compound & functional & remark & result \\
\hline
amorphous In$_{0.42}$Sn$_{0.27}$Ge$_{0.18}$Si$_{0.13}$O$_{1.79}$ & r2SCAN with HSE06's shift & a learned potential made the glass & computed Tauc gap 2.76 eV; refractive index at 633 nm 1.956 \\
amorphous Hf63Zr23Ti9Al5 oxide & r2SCAN+rVV10 & a learned potential made the glass & density 7.745 g/cm³; Young's modulus 141 GPa; mean coordination of the cations 6.23; mean bond length 2.084 Å; formation energy -3.65 eV/atom \\
amorphous Ti$_{0.49}$Al$_{0.36}$Ge$_{0.15}$O$_{1.82}$ & r2SCAN with HSE06's shift & a learned potential made the glass & computed Tauc gap 4.16 eV; refractive index at 633 nm 2.058 \\
amorphous indium tin oxide (Sn/(In+Sn) = 0.22) & r2SCAN with HSE06's shift & a learned potential made the glass & refractive index at 633 nm 2.137 \\